Simulation summary

With r²SCAN+rVV10, we obtain for BaMnAlIn2 (P4/mmm) (remark: doubtful: the cell and its end members may not have kept one structure) an E_mix (ref. BaMnAl3 and BaMnIn3, both Pm-3m) of 94.92 meV atom⁻¹.